Computed values

Compound; Symmetry; Method; Remark; Shear modulus (Hill average) [GPa]; Young's modulus (Hill average) [GPa]; Elastic constant C11 [GPa]; Elastic constant C12 [GPa]; Elastic constant C13 [GPa]; Elastic constant C33 [GPa]
SrIn2H2; P-3m1; PET-OMAD-S (machine-learned potential); -; 23.55; 58.77; 90.07; 41.98; 16.69; 47.41
HfVW; P4/nmm; MACE-MPA-0 (machine-learned potential); -; 40.39; 111.8; 254.5; 94.60; 120.6; 274.3
ScRhAu2; P4/mmm; PET-MAD-S 1.6 (machine-learned potential); -; 49.39; 132.4; 186.4; 103.3; 118.1; 193.4
Zr2VMn; R-3m; r²SCAN; doubtful; 27.36; 73.93; 134.9; 64.93; 47.65; 154.4
Ga4InAs5; I-4m2; GFN1-xTB (tight binding); -; 25.53; 66.96; 99.31; 31.05; 46.76; 84.69
Zn2BiSbO6; R-3; SevenNet-0 (machine-learned potential); -; 42.71; 115.4; 221.4; 113.6; 94.34; 146.9
SrCuGa3; I4mm; MACE-MPA-0 (machine-learned potential); -; 30.10; 75.37; 84.65; 19.03; 40.56; 93.07
SiSbSe3; R-3; MACE-MPA-0+D3(BJ) (machine-learned potential); -; 10.54; 27.25; 56.32; 20.65; 6.89; 30.07